Crystal  Space group  System  Method  Result
orthorhombic CuGe3Te4  No. 65  -0.8% uniaxial strain along [001]  CHGNet 0.3.0 (machine-learned potential)  cell volume per atom 25 Å^3/atom
MgCd2Se3  Imm2  -  SevenNet-l3i5 (machine-learned potential)  cell volume per atom 29 Å^3/atom
Mg2SSe  P3m1  at 4 GPa  PBE  minimum optical phonon frequency ω_min at the Γ point (imaginary modes negative) 65.64 cm-1; mean high-frequency relative permittivity 4.356
Ga3TeS2  -  sheet, +3% uniaxial strain in its plane, at right angles to a shortest lattice vector  HSE06@PBE  calculated energy band gap 2.1 eV
RuCoNi2Ge4  Pm  +3% biaxial strain in the (001) plane  MACE-MPA-0 (machine-learned potential)  E_strained − E_unstrained 17.25 meV per atom; average in-plane stress (σxx + σyy)/2 (tensile > 0) 6.168 GPa
trigonal Cd2MgSeTe2  No. 156  -1% biaxial strain in the (0001) plane  SevenNet-l3i5+D3(BJ) (machine-learned potential)  E_strained − E_unstrained 1.382 meV per atom; average in-plane stress (σxx + σyy)/2 (tensile > 0) -0.699 GPa
trigonal LiYSeTe  No. 156  -  PBE  formation energy per atom -1.5 eV atom⁻¹
trigonal MgCdZnTe3  No. 156  -  PBEsol  hole effective mass (harmonic mean over directions) 0.230 m0; VRH shear modulus G 15.13 GPa; aggregate Young's modulus Y (VRH) 40.50 GPa; c11 65.33 GPa; c12 30.92 GPa